| Formula | Case | Theory | Result |
|---|---|---|---|
| an isolated pair of neutral Br and Pd atoms | lowest electronic state found | scalar-relativistic r²SCAN | highest occupied orbital energy (2.2 Å apart) -5.87 eV |
| two-atom system of uncharged H and Pb in free space | minimum-energy electronic state among those found | scalar-relativistic r²SCAN | highest occupied orbital energy (0.7 Å apart) -5.14 eV; highest occupied orbital energy (0.8 Å apart) -5.03 eV; highest occupied orbital energy (0.9 Å apart) -4.60 eV; highest occupied orbital energy (1 Å apart) -4.46 eV; highest occupied orbital energy (1.1 Å apart) -4.35 eV; highest occupied orbital energy (1.2 Å apart) -4.26 eV |
| two-atom system of uncharged Sb and Cs in free space | minimum-energy electronic state among those found | scalar-relativistic r²SCAN | highest occupied orbital energy (0.35 Å apart) -2.64 eV; highest occupied orbital energy (0.4 Å apart) -4.58 eV; highest occupied orbital energy (0.45 Å apart) -7.35 eV; highest occupied orbital energy (0.5 Å apart) -7.50 eV; highest occupied orbital energy (0.6 Å apart) -4.64 eV; highest occupied orbital energy (0.7 Å apart) -4.48 eV |
| two-atom system of uncharged Mg and Ta in free space | minimum-energy electronic state among those found | scalar-relativistic r²SCAN | highest occupied orbital energy (1.2 Å apart) -3.62 eV; highest occupied orbital energy (1.3 Å apart) -3.68 eV; highest occupied orbital energy (1.4 Å apart) -3.55 eV; highest occupied orbital energy (1.5 Å apart) -3.64 eV; highest occupied orbital energy (1.6 Å apart) -3.60 eV; highest occupied orbital energy (1.8 Å apart) -3.28 eV |
| an isolated pair of neutral Be and Cr atoms | lowest electronic state found | scalar-relativistic r²SCAN | highest occupied orbital energy (0.3 Å apart) -4.97 eV; highest occupied orbital energy (0.35 Å apart) -4.89 eV; highest occupied orbital energy (0.4 Å apart) -4.51 eV; highest occupied orbital energy (0.45 Å apart) -3.79 eV; highest occupied orbital energy (0.5 Å apart) -3.29 eV; highest occupied orbital energy (0.6 Å apart) -2.85 eV |
| two-atom system of uncharged Na and S in free space | minimum-energy electronic state among those found | scalar-relativistic r²SCAN | highest occupied orbital energy (0.4 Å apart) -4.50 eV; highest occupied orbital energy (0.45 Å apart) -5.17 eV; highest occupied orbital energy (0.5 Å apart) -5.03 eV; highest occupied orbital energy (0.6 Å apart) -5.07 eV; highest occupied orbital energy (0.7 Å apart) -5.15 eV; highest occupied orbital energy (0.8 Å apart) -4.99 eV |
| two-atom system of uncharged Ti and Xe in free space | minimum-energy electronic state among those found | scalar-relativistic r²SCAN | highest occupied orbital energy (0.25 Å apart) -4.70 eV; highest occupied orbital energy (0.3 Å apart) -5.63 eV; highest occupied orbital energy (0.35 Å apart) -5.30 eV; highest occupied orbital energy (0.4 Å apart) -5.27 eV; highest occupied orbital energy (0.45 Å apart) -3.79 eV; highest occupied orbital energy (0.5 Å apart) -4.09 eV |
| an isolated pair of neutral Ne and V atoms | lowest electronic state found | scalar-relativistic r²SCAN | highest occupied orbital energy (0.9 Å apart) -3.97 eV; highest occupied orbital energy (1 Å apart) -3.40 eV; highest occupied orbital energy (1.1 Å apart) -3.55 eV; highest occupied orbital energy (1.2 Å apart) -3.64 eV; highest occupied orbital energy (1.3 Å apart) -2.49 eV; highest occupied orbital energy (1.4 Å apart) -2.50 eV |
| two-atom system of uncharged Sc and Ta in free space | minimum-energy electronic state among those found | scalar-relativistic r²SCAN | highest occupied orbital energy (0.3 Å apart) -5.81 eV; highest occupied orbital energy (0.35 Å apart) -6.58 eV; highest occupied orbital energy (0.4 Å apart) -6.31 eV; highest occupied orbital energy (0.45 Å apart) -6.23 eV; highest occupied orbital energy (0.5 Å apart) -6.18 eV; highest occupied orbital energy (0.6 Å apart) -6.22 eV |
| two-atom system of uncharged N and Rh in free space | minimum-energy electronic state among those found | scalar-relativistic r²SCAN | highest occupied orbital energy (0.45 Å apart) -4.28 eV; highest occupied orbital energy (0.5 Å apart) -3.90 eV; highest occupied orbital energy (0.6 Å apart) -3.28 eV; highest occupied orbital energy (0.7 Å apart) -3.72 eV; highest occupied orbital energy (0.8 Å apart) -3.82 eV; highest occupied orbital energy (0.9 Å apart) -3.98 eV |
| two-atom system of uncharged Cu and Ta in free space | minimum-energy electronic state among those found | scalar-relativistic r²SCAN | highest occupied orbital energy (1.4 Å apart) -3.75 eV; highest occupied orbital energy (1.5 Å apart) -4.32 eV; highest occupied orbital energy (1.6 Å apart) -4.31 eV; highest occupied orbital energy (1.8 Å apart) -4.18 eV; highest occupied orbital energy (2 Å apart) -4.07 eV; highest occupied orbital energy (2.2 Å apart) -4.06 eV |
| two-atom system of uncharged Ag and Hg in free space | minimum-energy electronic state among those found | scalar-relativistic r²SCAN | highest occupied orbital energy (0.4 Å apart) -5.26 eV; highest occupied orbital energy (0.45 Å apart) -4.09 eV; highest occupied orbital energy (0.5 Å apart) -6.23 eV; highest occupied orbital energy (0.6 Å apart) -2.74 eV; highest occupied orbital energy (0.7 Å apart) -2.54 eV; highest occupied orbital energy (0.8 Å apart) -3.52 eV |
| two-atom system of uncharged Ta and Ir in free space | minimum-energy electronic state among those found | scalar-relativistic r²SCAN | highest occupied orbital energy (0.45 Å apart) -3.25 eV; highest occupied orbital energy (0.5 Å apart) -4.15 eV; highest occupied orbital energy (0.6 Å apart) -3.43 eV; highest occupied orbital energy (0.7 Å apart) -3.69 eV; highest occupied orbital energy (0.8 Å apart) -4.43 eV; highest occupied orbital energy (0.9 Å apart) -4.62 eV |
| two-atom system of uncharged F and Se in free space | minimum-energy electronic state among those found | scalar-relativistic r²SCAN | highest occupied orbital energy (0.15 Å apart) -3.83 eV; highest occupied orbital energy (0.2 Å apart) -3.69 eV; highest occupied orbital energy (0.25 Å apart) -2.62 eV; highest occupied orbital energy (0.3 Å apart) -2.80 eV; highest occupied orbital energy (0.35 Å apart) -3.49 eV; highest occupied orbital energy (0.4 Å apart) -4.54 eV |
| two-atom system of uncharged Ar and Cu in free space | minimum-energy electronic state among those found | scalar-relativistic r²SCAN | highest occupied orbital energy (0.5 Å apart) -2.64 eV; highest occupied orbital energy (0.6 Å apart) -1.80 eV; highest occupied orbital energy (0.7 Å apart) -2.59 eV; highest occupied orbital energy (0.8 Å apart) -3.16 eV; highest occupied orbital energy (0.9 Å apart) -3.51 eV; highest occupied orbital energy (1 Å apart) -3.71 eV |
| an isolated pair of neutral Ti and La atoms | lowest electronic state found | scalar-relativistic r²SCAN | highest occupied orbital energy (1.3 Å apart) -2.95 eV; highest occupied orbital energy (1.4 Å apart) -2.65 eV; highest occupied orbital energy (1.5 Å apart) -2.50 eV; highest occupied orbital energy (1.6 Å apart) -2.77 eV; highest occupied orbital energy (1.8 Å apart) -2.49 eV; highest occupied orbital energy (2 Å apart) -2.55 eV |
| two-atom system of uncharged Ne and Xe in free space | minimum-energy electronic state among those found | scalar-relativistic r²SCAN | highest occupied orbital energy (0.5 Å apart) -3.01 eV; highest occupied orbital energy (0.6 Å apart) -3.36 eV; highest occupied orbital energy (0.7 Å apart) -3.67 eV; highest occupied orbital energy (0.8 Å apart) -3.98 eV; highest occupied orbital energy (0.9 Å apart) -4.07 eV; highest occupied orbital energy (1 Å apart) -4.11 eV |
| two-atom system of uncharged Br and Nb in free space | minimum-energy electronic state among those found | scalar-relativistic r²SCAN | highest occupied orbital energy (1.3 Å apart) -4.07 eV; highest occupied orbital energy (1.4 Å apart) -4.16 eV; highest occupied orbital energy (1.5 Å apart) -4.12 eV; highest occupied orbital energy (1.6 Å apart) -4.05 eV; highest occupied orbital energy (1.8 Å apart) -3.26 eV; highest occupied orbital energy (2 Å apart) -3.60 eV |
| two-atom system of uncharged Be and N in free space | minimum-energy electronic state among those found | scalar-relativistic r²SCAN | highest occupied orbital energy (0.05 Å apart) -2.90 eV; highest occupied orbital energy (0.07 Å apart) -2.81 eV; highest occupied orbital energy (0.1 Å apart) -2.68 eV; highest occupied orbital energy (0.125 Å apart) -2.50 eV; highest occupied orbital energy (0.15 Å apart) -2.35 eV; highest occupied orbital energy (0.2 Å apart) -2.49 eV |
| free pair of neutral vanadium atoms | minimum-energy electronic state among those found | scalar-relativistic r²SCAN | highest occupied orbital energy (0.2 Å apart) -4.64 eV; highest occupied orbital energy (0.25 Å apart) -3.15 eV; highest occupied orbital energy (0.3 Å apart) -4.36 eV; highest occupied orbital energy (0.35 Å apart) -4.19 eV; highest occupied orbital energy (0.4 Å apart) -3.93 eV; highest occupied orbital energy (0.45 Å apart) -3.84 eV |
| two-atom system of uncharged Ne and Cs in free space | minimum-energy electronic state among those found | scalar-relativistic r²SCAN | highest occupied orbital energy (0.6 Å apart) -3.16 eV; highest occupied orbital energy (0.7 Å apart) -2.79 eV; highest occupied orbital energy (0.8 Å apart) -2.25 eV; highest occupied orbital energy (0.9 Å apart) -2.32 eV; highest occupied orbital energy (1 Å apart) -2.32 eV; highest occupied orbital energy (1.1 Å apart) -2.31 eV |
| two-atom system of uncharged H and Fe in free space | minimum-energy electronic state among those found | scalar-relativistic r²SCAN | highest occupied orbital energy (1.2 Å apart) -4.17 eV; highest occupied orbital energy (1.3 Å apart) -4.15 eV |
| free pair of neutral manganese atoms | minimum-energy electronic state among those found | scalar-relativistic r²SCAN | highest occupied orbital energy (0.5 Å apart) -4.51 eV; highest occupied orbital energy (0.6 Å apart) -4.07 eV; highest occupied orbital energy (0.7 Å apart) -4.15 eV; highest occupied orbital energy (0.8 Å apart) -4.31 eV; highest occupied orbital energy (0.9 Å apart) -3.37 eV; highest occupied orbital energy (1 Å apart) -3.40 eV |
| two-atom system of uncharged Cr and Rh in free space | minimum-energy electronic state among those found | scalar-relativistic r²SCAN | highest occupied orbital energy (0.6 Å apart) -3.73 eV; highest occupied orbital energy (0.7 Å apart) -4.01 eV; highest occupied orbital energy (0.8 Å apart) -4.11 eV; highest occupied orbital energy (0.9 Å apart) -4.26 eV; highest occupied orbital energy (1 Å apart) -3.35 eV; highest occupied orbital energy (1.1 Å apart) -3.39 eV |